Within RPBE//r2SCAN+rVV10, the etch step (*NH)SiF(CH3)2 + HCl(g) → *NH2 + SiClF(CH3)2(g) (HCl breaking the last Si-N back bond) on low-cristobalite SiO2(101) carrying 4.9 single silanol (≡Si–OH) sites per nm² (1.63 nm² cell) (remark: not checked against measurements; a proton is already shared or passed in the adsorbed state) is found to have an adsorption energy E_ads before reaction (negative = exothermic) of -0.24 eV.
Within RPBE on rescaled r2SCAN geometries, cleavage through a sheet of interstitial H in the (111) plane of Rh (space group #225) (5.33 H per nm² or 1 per 3 primitive cells of the plane, neutral cell, cut between atomic planes 2.19 Å apart) (remark: not checked against measurements; may be of another magnetic state) is found to have a change in work of separation per H solute atom vs. the undoped crystal, without surface relaxation of -0.64 eV, a critical stress σc for rigid cleavage, estimated at the r²SCAN peak-stress opening of 27.1 GPa and a relative change in maximum cleavage stress with respect to the pristine crystal, estimated at the separation where the r²SCAN traction peaks of -9.5 %.
Within r2SCAN with half a core hole, an O atom (neighbours Ga at 1.81 Å (which has 4 O), Ga at 1.83 Å (4 O), In at 2.18 Å (6 O)) in low-density amorphous structure of InGaZnO4 at 5.53 grams per cubic centimetre (defect-free, quenched sample 5, 1 eV broadening, energy scale calibrated to ZnO's measured peak) (remark: such values missed their lab check; a learned potential made the glass) is found to have an O K-edge absorption threshold (taken at a cross-section of 0.25 Mb) of 532.38 eV, an O K-edge XAS centroid (528–548 eV) of 539.21 eV, an O K-edge XANES peak energy (peak 1 of 3) of 534.3 eV, an energy of the 2nd of 3 maxima in the oxygen K-edge X-ray absorption spectrum of 537.4 eV and an E_peak (O K-edge absorption, peak 3 of 3) of 544.9 eV.
Within r2SCAN meta-GGA, an O atom (bonded to 2 Ga and 1 Zn; 2.77 Å from the defect) at interstitial H (charge -1; as a hydroxyl; nearest metals Ga at 2.4 Å, Zn at 2.7 Å, Ga at 2.8 Å, Ga at 3.0 Å and Ga at 3.0 Å) in Ga-Zn-O in the amorphous phase (Ga:Zn at. ratio 2:1) (remark: such values missed their lab check; a learned potential made the glass; metals trap two of the electrons) is found to have a C_Q (e²qQ/h) of ¹⁷O of 3.44 MHz and a quadrupolar asymmetry parameter ηQ of 0.38.
Within r2SCAN+rVV10, CO-for-S substitution in a free-standing octahedral (1T) SnS2 monolayer (remark: such values missed their lab check) is found to have a (0/+1) donor level above the valence band of 0.93 eV, a (0/+1) donor level below the conduction band of 1.02 eV, a Fermi-level position of the +1/0 charge-state transition, with the vacuum level as zero of -6.18 eV, a (-1/0) acceptor level above the valence band of 2.11 eV, a (-1/0) acceptor level below the conduction band of -0.15 eV and a Fermi-level position of the 0/-1 charge-state transition, with the vacuum level as zero of -5.01 eV.
The band of the bend of NH bonded to three Al (the lower in wavenumber of 2 such; one mode per cell) at the reacting site before the step O-H* + HfCl4 → O-HfCl3* + HCl on AlN(10-10), with one OH on each top Al and one H on each top N (0.9 nm² cell) was studied in HSE06-D3(BJ) (remark: not checked against measurements; this method's intensities are noisy here, and weak ones by twofold or more), where its absolute IR intensity A per cell (E-field perpendicular to the surface) equals 1.1 km/mol.
The band of the O-H stretch of weakly hydrogen-bonded OH bonded to two Al (the higher in wavenumber of 2 such; one mode per cell) at the reacting site before the step O-SiMe3* + AlMe3 → O-AlMe2* + SiMe4 (earlier: SiMe3(NMe2) binds at O-H and loses NMe2 as HNMe2) on hydroxylated α-Al2O3(0001), with 15.3 bridging OH per nm² (1.4 nm² cell) was studied in GGA-PBEsol (remark: not checked against measurements; rough, from few k-points), where its sum of the two in-plane components of the infrared intensity per cell equals 18 km/mol.
Within HSE06 hybrid DFT, an Al–Al defect pair (AlZr–AlHf) in ordered Hf0.5Zr0.5O2 (space group #7) (polar orthorhombic phase, Hf and Zr in alternate (001) planes, charge -1, spin 1/2, about C1 symmetry, nucleus: Al with 6 O at 1.85 to 1.99 Å, part of the defect, 1.99 Å from the atom with the most spin) (remark: this charge is never the stable one; the isotropic part lacks core polarization) is found to have a ²⁷Al Fermi contact coupling A_iso of -22.4 MHz and a b(²⁷Al) = (A∥ − A_iso)/2 of 0.88 MHz.
a-In-Zn-O (In:Zn = 1:3) containing an O_i defect (Fermi level at the conduction band minimum, against ½O2) was studied in HSE06 hybrid DFT (remark: a learned potential made the glass; not checked against measurements, and a related check on crystals missed), where its site-to-site variation (standard deviation) of ΔHf for the defect with charge -2 equals 0.22 eV.
Within LAK on r2SCAN geometries, a Ga atom (neighbours O at 1.82, 1.86 and 1.87 Å; nearest metal Ga at 3.13 Å; 1.76 Å from the defect) with the most spin in its sphere at an O vacancy with one H 2.3 Å away (charge 0; as H on metal; the missing O was bonded to 3 Ga; the metals nearest to the vacant site are Ga at 1.8 Å, Ga at 2.0 Å, Ga at 2.2 Å, Ga at 3.1 Å and Zn at 3.4 Å) in Ga-Zn-O in the amorphous phase (Ga:Zn at. ratio 5:1) (remark: a learned potential made the glass; this form is never the stable one in HSE06) is found to have a Ns↑ − Ns↓ in the atom's PAW sphere of 0.103 electrons, an atomic p spin population (PAW sphere) of 0.116 electrons and a nd↑ − nd↓ in the atom's PAW sphere of 0.004 electrons.
A surface O atom (bonded to O and 3 La; 1.4 Å below the adsorbate-free surface's top heavy atom) beside reacted SF6 (split into F4S (on La) and 2 × F (on La)) on bare hexagonal La2O3(0001) (coverage 0.83 per nm²) was studied in r2SCAN+rVV10 (remark: other products may be lower), where its r(O-O) equals 1.48 Å, its min. O-La bond distance equals 2.42 Å and its longest O–La bond length equals 2.49 Å.
An O atom (bonded to 1 Ga and 3 Zn; 3.17 Å from the defect) at an O vacancy (charge 0; the missing O was bonded to 1 Ga and 2 Zn; nearest metals Ga at 1.4 Å, Zn at 1.5 Å, Zn at 1.8 Å, Ga at 3.3 Å and Ga at 3.4 Å) in Ga-Zn-O in the amorphous phase (Ga:Zn at. ratio 1:1) was studied in r2SCAN meta-GGA (remark: such values missed their lab check; a learned potential made the glass), where its C_Q (e²qQ/h) of ¹⁷O equals -2.27 MHz and its quadrupolar asymmetry parameter ηQ equals 0.50.
A Nb–C defect pair (NbHf–CO) in m-HfO2 (charge 0, spin 1/2, on the O site with 4 Hf at a mean 2.20 Å, about C1 symmetry, nucleus: C with 1 Nb at 2.00 Å and 3 Hf at 2.26 to 2.37 Å, part of the defect and with the most spin) was studied in HSE06 hybrid DFT (remark: this charge is never the stable one), where its isotropic ¹³C hyperfine coupling constant equals 31.8 MHz, its axial component b of the carbon-13 hyperfine tensor (A∥ = a + 2b) equals 56.9 MHz, its N↑ − N↓ in the atom's Voronoi cell equals 0.696 electrons, its Ns↑ − Ns↓ in the atom's PAW sphere equals 0.016 electrons and its PAW-sphere p spin population of the atom equals 0.340 electrons.
Within HSE06 on r2SCAN geometries, a Ga atom (neighbours O at 1.81, 1.85 and 1.93 Å; H at 1.57 Å; nearest metal Ga at 3.08 Å; 1.57 Å from the defect) at an O vacancy holding one H (charge -1; as H on metal; the missing O was bonded to 2 Ga and 1 Zn; nearest metals Zn at 1.6 Å, Ga at 1.7 Å, Ga at 1.9 Å, Ga at 3.2 Å and Ga at 3.2 Å) in non-crystalline In–Ga–Zn oxide with [In]:[Ga]:[Zn] = 1:4:1 (remark: such values missed their lab check; a learned potential made the glass; metals trap two of the electrons, and in HSE06 such forms are almost never as stable as charge +1) is found to have a ⁷¹Ga quadrupole coupling constant (C_Q) of 29.3 MHz and a quadrupolar asymmetry parameter ηQ of 0.27.
Within transition-state theory on rev-vdW-DF2//r2SCAN+rVV10, the reaction C2H5* + H* → C2H6(g) (recombinative desorption) at two top atoms that face each other across a trough (Ga-C2H5 and As-H) on otherwise clean GaAs(110) (1.35 nm² cell) (remark: r2SCAN+rVV10 missed its lab check on barriers) is found to have a log10 k (k in s⁻¹) at 400 °C of 5.7, a log10 k (k in s⁻¹) at 550 °C of 6.9 and a log10 k (k in s⁻¹) at 700 °C of 7.8.
Within DD-PBE0, a-Ga-Sn-O (Ga:Sn = 1:1) containing an H_i defect (mean over sites) (remark: a learned potential made the glass; not checked against measurements; only 5 of 12 sites gave a value) is found to have a lowest single-hop barrier from metal-bound H to hydroxyl, charge state -1 of 0.67 eV.
Within r2SCAN meta-GGA, the V_O + 2F defect close to the orthorhombic Hf0.5Zr0.5O2(100)/amorphous SiO2 interface (1.9 Å into the amorphous SiO2 from interface 1) (remark: one site in one model; the defect moves or rebonds away from this site; a nearby site is lower; a lower state of another sort isn't counted; not checked against measurements) is found to have a binding energy (positive if bound) relative to 2 free F atoms (Fermi level at the VBM of orthorhombic Hf0.5Zr0.5O2) of 6.73 eV.
Within rev-vdW-DF2//r2SCAN+rVV10, the reaction CH3* + H* → CH4(g) (recombinative desorption) at the two atoms of the upper terrace's last dimer (Si-CH3 and Si-H) on otherwise H-saturated Si(001)(2×1) containing rebonded SB steps (4.73 nm² cell) (remark: r2SCAN+rVV10 missed its lab check on barriers; a bare dimer is flat rather than buckled in some state) is found to have a forward reaction barrier, Ea,fwd of 2.69 eV and a ΔE‡_rev (adsorbed products) of 1.14 eV.
A Ga atom (bonded to 5 O; 3.66 Å from the defect) at an O vacancy (charge +2; the missing O was bonded to 2 In and 1 Zn; nearest metals In at 2.3 Å, Zn at 2.6 Å, Zn at 2.8 Å, In at 2.9 Å and Zn at 3.2 Å) in non-crystalline In–Ga–Zn oxide with [In]:[Ga]:[Zn] = 2:1:2 was studied in LAK on r2SCAN geometries (remark: such values missed their lab check; a learned potential made the glass), where its ⁷¹Ga quadrupole coupling constant (C_Q) equals -22.7 MHz.
Within harmonic transition-state theory on r2SCAN+rVV10//rev-vdW-DF2, the elementary step (CH3)3CNH2* → CH3C(CH2)(CH3)NH2* + H* on C2H5-covered Ru(0001) with 4.9 preadsorbed C2H5 per nm² (1.02 nm² cell) (remark: the same calculation in rev-vdW-DF2 missed its lab check on clean surfaces' barriers; the layer has a lower arrangement that the search missed; the layer rearranges into a higher form than its reference, and a lower one may exist; the search may have missed a lower arrangement of the layer; any barrier to entering the layer is left out; may be too fast, as any rise to the separated fragments isn't counted) is found to have a log10 of the reactive sticking probability at 300 °C, assuming no blocking by the layer of -5.4.
Within RPBE, Ni located at the Σ5 (001) twist grain boundary of bcc Mo (one solute atom per 0.99 nm²) (remark: the same calculation in r2SCAN missed its lab check) is found to have an E_seg at the most favorable segregation site, relative to a substitutional site in bulk Mo (negative if bound) of -1.10 eV.
Within r2SCAN meta-GGA, an O atom (bonded to 1 In and 2 Ga; 2.49 Å from the defect) at an O vacancy holding one H (charge -1; as H on metal; the missing O was bonded to 1 In and 2 Ga; nearest metals Ga at 1.4 Å, Ga at 1.6 Å, In at 2.4 Å, Ga at 2.8 Å and Ga at 3.4 Å) in In-Ga-O in the amorphous phase (In:Ga at. ratio 1:5) (remark: such values missed their lab check; a learned potential made the glass; metals trap two of the electrons, and in HSE06 such forms are almost never as stable as charge +1) is found to have a C_Q (e²qQ/h) of ¹⁷O of -5.16 MHz and a quadrupolar asymmetry parameter ηQ of 0.62.
Within harmonic transition-state theory on optB88-vdW//rev-vdW-DF2, the elementary step CH3CHOH* + * → CH3CHO* + H* on Pt(111) (remark: the same calculation in rev-vdW-DF2 missed its lab check on barriers) is found to have a log₁₀ of the forward rate constant kf (s⁻¹) at 200 °C of 8.5, a log₁₀ of the forward rate constant kf (s⁻¹) at 300 °C of 9.5, a log₁₀ of the forward rate constant kf (s⁻¹) at 400 °C of 10.2 and a base-10 logarithm of the per-site reverse rate constant in s⁻¹ at 300 °C and unit coverages of 12.8.
Within r2SCAN+rVV10//rev-vdW-DF2, dissociation of adsorbed Si3H8 into SiH3SiH2SiH2* and H* on Si-terminated MoSi2(112) (tetragonal phase) bearing 1.8 C6H6 per nm² (1.65 nm² cell) (remark: the same calculation in rev-vdW-DF2 missed its lab check on clean surfaces' barriers; any barrier to entering the layer is left out) is found to have an ETS relative to the gas-phase reactant of 0.12 eV.
An O atom (bonded to 1 In and 2 Ga; to 2 In and 2 Ga without the defect; 3.28 Å from the defect) at an O vacancy (charge 0; the missing O was bonded to 1 In, 1 Ga and 2 Zn; nearest metals Ga at 1.3 Å, Zn at 1.8 Å, Zn at 1.9 Å, In at 2.4 Å and In at 3.3 Å) in non-crystalline In–Ga–Zn oxide with [In]:[Ga]:[Zn] = 2:3:1 was studied in HSE06 on r2SCAN geometries (remark: such values missed their lab check; a learned potential made the glass; the sign means little, as η is near 1), where its C_Q (e²qQ/h) of ¹⁷O equals 3.66 MHz.
Li diffusing interstitially in TiSi (titanium silicide) (space group #62) (axes b < c < a) was studied in PBEsol on r2SCAN geometries (remark: not checked against measurements), where its Em along [010] equals 1.64 eV, its 3D migration barrier equals 2.08 eV and its dissolution energy of Li at the rate-limiting saddle point (reference: bulk lithium) equals 4.33 eV.
Within HSE06 hybrid DFT, a vanadium-on-Si substitution neighboring a Mg-on-Si substitution in 4H-SiC (space group #186) (4H polytype, charge +1, spin 1, on the hexagonal site of Si and the quasi-cubic site of Si, about Cs symmetry, nucleus: Mg with 4 C at 2.09 to 2.16 Å, part of the defect, 2.12 Å from the atom with the most spin) (remark: the isotropic part lacks core polarization) is found to have a principal value of A(²⁵Mg) with the lowest magnitude of 9.00 MHz, an intermediate-magnitude principal value of the ²⁵Mg hyperfine tensor of 9.75 MHz and a largest-magnitude ²⁵Mg A-tensor eigenvalue of 14.6 MHz.
Within RPBE, an ordered alloy with Ir on 1 of 16 W sites in W (space group #229) (neutral W15Ir cell of symmetry Pm-3m) is found to have an average lattice parameter a referred to the host unit cell of 3.191 Å.
diffusion of the interstitial F along the coincidence interface of tetragonal MoSi2(110) with Ta-terminated WC-type TaN(0001) (matched at 4:9 surface cells, rotated by 0.1°, TaN strained by 2.8% and 2.5%) was studied in r2SCAN meta-GGA (remark: this method missed its lab check; an idealized interface), where its segregation energy relative to the same defect in bulk MoSi2 (negative = favourable) equals -3.95 eV.
the reaction TiCpCl3(g) + 7/6 Si3H8(g) → TiSi2(s) + 3/2 SiCl2(g) + 5/2 C2H2(g) + 14/3 H2(g) was studied in r2SCAN+rVV10//rev-vdW-DF2 (remark: this method missed its lab check, putting depositions too far uphill), where its reaction energy (electronic) equals 8.58 eV, its reaction free energy at 200 °C with each gas at 1 bar equals 4.08 eV, its reaction free energy at 300 °C with each gas at 1 bar equals 3.26 eV and its reaction free energy at 400 °C with each gas at 1 bar equals 2.42 eV.
A surface Al atom (bonded to 9 Al, and to Cl and Ta of the adsorbate; 0.2 Å above the adsorbate-free surface's top heavy atom) beside intact adsorbed TaCl5 on adsorbate-free Al(111) (coverage 0.91 per nm²) was studied in r2SCAN on r2SCAN+rVV10 geometries, where its Bader effective charge of aluminum in the ground state equals 0.33 e and its atoms-in-molecules (AIM) charge on Al with the core vacancy present and its charge counted equals -1.11 e.
H2F3⁻-mediated Si–O cleavage of Si(OH)3-OGe(OH)3, a cluster model of oxidized SiGe, in aqueous solution (3 further explicit waters, etchant at 1 mol/L, associative path) was studied in LC-ωPBE-D3(BJ)/SMD//B3LYP-D4 (remark: this method missed its lab check), where its ΔG‡(25 °C, largest rise from reactants or any earlier minimum) equals 46.1 kJ/mol and its log10 k (Eyring, per bond, k in s⁻¹, 25 °C, 1 M etchant) equals 4.7.